Formula & Case & Functional & d_min(Ar-Mo) at the Ar solute [Å] & net atomic charge of the Ar solute (Bader) [e] & Voronoi volume VV of solute Ar [Å^3] \\
\hline
Ar at the [001] Σ13 (510) symmetric tilt grain boundary in bcc Mo & most stable site, solute coverage of 1 atom per 0.76 nm² & DFT-r2SCAN & 2.41 & -0.27 & 18.7 \\